DFT results

Calculations on orthorhombic BaSr2S3 (Immm) with DFT-PBEsol yield a lowest Γ-point phonon frequency excluding acoustic modes (imaginary reported as negative) of 85.88 1/cm, an average ε∞ of 4.912 and a direction-averaged n(0) of 2.216.

With DFT (r2SCAN), we obtain for rhombohedral Au3AgZn4 (R-3m) (+2.25% shear, axes [0001] and [11-20]) a lowest Γ-point phonon frequency excluding acoustic modes (imaginary reported as negative) of 37.49 1/cm.